PFO(a) → PF(a) + O(a) on the Rh(211) facet by optB88-vdW//rev-vdW-DF2 (remark: the same calculation in rev-vdW-DF2 missed its lab check; the barrier may be too low, as DFT didn't follow the whole path) -> Ea from the adsorbed reactant 0.82 eV
reaction AlH2(Cp)* → AlH2* + (Cp)* on Al-terminated γ-TiAl(110) by RPBE//rev-vdW-DF2 (remark: a bond is so stretched that an adsorbate may be little more than its pieces) -> Ea from the adsorbed reactant 0.70 eV
the reaction Ru(EtCp)(dmpd)* → Ru(dmpd)* + (EtCp)* on Ru(0001) precovered with 5.0 H per nm², 1.59 nm² cell, dmpd: 2,4-dimethylpentadienyl by RPBE//rev-vdW-DF2 (remark: the search may have missed a lower arrangement of the layer; DFT didn't follow the whole path; the saddle is mainly another motion than the bond's breaking; the reactant is unbound in this method, so this means little) -> Ea from the adsorbed reactant 1.44 eV
the reaction SiCl3F* → SiCl2F* + Cl* on Ni-terminated δ-Ni2Si(100) (axes b < a < c) by r2SCAN+rVV10//rev-vdW-DF2 (remark: the same calculation in rev-vdW-DF2 missed its lab check) -> Ea from the adsorbed reactant 0.38 eV, transition-state energy referenced to the vapour-phase reactant -0.70 eV
N(CH₃)₂(ads) → CH₃NCH₂(ads) + H(ads) on Si-terminated C54-phase TiSi₂(111) by RPBE//rev-vdW-DF2 -> Ea from the adsorbed reactant 1.38 eV
surface dissociation step H₂O* + * → OH* + H* on Al/Rh-terminated RhAl(110) by optB88-vdW//rev-vdW-DF2 (remark: the same calculation in rev-vdW-DF2 missed its lab check) -> Ea from the adsorbed reactant 0.52 eV, transition-state energy referenced to the vapour-phase reactant -0.03 eV
elementary step cyclo[C(CCH₂)CHCHCHCH]* → cyclo[C(CCH)CHCHCHCH]* + H* on the Al/Ir-terminated IrAl(110) surface by optB88-vdW//rev-vdW-DF2 (remark: the same calculation in rev-vdW-DF2 missed its lab check) -> Ea from the adsorbed reactant 0.73 eV, transition-state energy referenced to the vapour-phase reactant -2.00 eV
dissociation AlBr* → Al* + Br* on Al/Sc-terminated Al₃Sc(111) by optB88-vdW//rev-vdW-DF2 (remark: the same calculation in rev-vdW-DF2 missed its lab check) -> Ea from the adsorbed reactant 0.11 eV, transition-state energy referenced to the vapour-phase reactant -1.87 eV